Simulation summary

Fe5NiGa2 (I4/mmm), -1% biaxial strain in the (100) plane; GGA-PBEsol; net moment: 1.44 μB/atom
CuCd2GaO4 (I-42m, No. 121); GGA-PBEsol; net moment: 0.02 μB/atom
LiFeF6 (R-3, No. 148); AK13; net moment: 0.38 μB/atom
SrNiMn2 (R3m, No. 160); r2SCAN meta-GGA (remark: not the ground state); net moment: 2.17 μB/atom
Fe6Co4NiPd (C2/m); PBEsol+SOC; net moment: 1.97 μB/atom
ErFe2Si2 (I4/mmm, No. 139), (001) plane strained biaxially by -2%; GGA-PBEsol; net moment: 0.78 μB/atom
NiPtGe (F-43m), on the lattice of PdPtGe; r2SCAN meta-GGA; net moment: 0.13 μB/atom
CuMn2As2O8 (P-1), on the lattice of CuZn2As2O8; HSE06 hybrid DFT; net moment: 0.85 μB/atom
Sr2MnHgO2Se2 (Cm, No. 8); HSEsol; net moment: 0.00 μB/atom
CoCrN2 (P63mc, No. 186), lattice parameters set to CoMoN2 values; GGA-PBEsol; net moment: 0.23 μB/atom
SrMnSn (P4/nmm, No. 129); r²SCAN+rVV10; net moment: 0.00 μB/atom
LaBiRuAlO6 (R3), at 3 GPa; r²SCAN+D3(BJ); net moment: 0.10 μB/atom